DFT results

Formula & Theory & Remark & Result \\
\hline
tetragonal AlGaAs2(100) [zincblende (110)] with a cubic SiC2N4(110) overlayer & r²SCAN+rVV10 & - & work of separation 0.85 J/m²; shortest distance across 1.90 Å; interface dipole 1.11 eV \\
orthorhombic SrGd2O4(001) with a cubic ThN(100) overlayer & r²SCAN+rVV10 & this method failed a lab check: work of separation & work of separation 1.00 J/m² \\
orthorhombic Mg2SiO4(100) with an α-SnWO4(100) overlayer & r²SCAN+rVV10 & - & work of separation 1.00 J/m²; shortest distance across 1.93 Å; interface dipole 1.54 eV \\
rhombohedral CuInO2(11-20) with a tetragonal MoO2(100) overlayer & r²SCAN+rVV10 & this method failed a lab check: work of separation & work of separation 1.18 J/m² \\
ZnF2(110) (rutile structure) covered by Cr(110) & r²SCAN+rVV10 & this method failed a lab check: a work of adhesion's change between two substrates & work of separation 1.21 J/m²; work of adhesion (at most twice the metal's surface energy) 1.21 J/m²; contact angle 128 degrees \\
Cd(0001) on ZrO2(001) (tetragonal zirconia structure) & r²SCAN+rVV10 & this method failed a lab check: a work of adhesion's change between two substrates & work of separation 0.53 J/m²; work of adhesion (at most twice the metal's surface energy) 0.53 J/m²; contact angle 81 degrees \\
rhombohedral Ba2BiSbO6(0001) with a trigonal BaMg2Sb2(0001) overlayer & r²SCAN+rVV10 & - & work of separation 1.70 J/m²; shortest distance across 1.95 Å; interface dipole 1.28 eV \\
tetragonal Zr3GeO8(001) with a hexagonal ZnO(10-10) overlayer & r²SCAN+rVV10 & - & work of separation 1.39 J/m²; shortest distance across 1.95 Å; interface dipole -0.68 eV \\
tetragonal ZnF2(101) with a rhombohedral Sb2Te3(0001) overlayer & r²SCAN+rVV10 & - & work of separation 0.30 J/m²; shortest distance across 3.00 Å; interface dipole -0.59 eV \\
rhombohedral MoS2(0001) with a wurtzite-derived Zn2PN3(100) overlayer & r²SCAN+rVV10 & - & work of separation 0.44 J/m²; shortest distance across 2.74 Å; interface dipole 0.23 eV \\
Pmn21 Cu2CdSiSe4(010) on P-3m1 Mg3Sb2(10-11) & r²SCAN+rVV10 & - & work of separation 0.49 J/m²; shortest distance across 2.44 Å; interface dipole 0.54 eV \\
cubic GaAs(110) with an orthorhombic Pb3O4(100) overlayer & r²SCAN+rVV10 & - & work of separation 1.10 J/m²; shortest distance across 1.74 Å; interface dipole 0.64 eV \\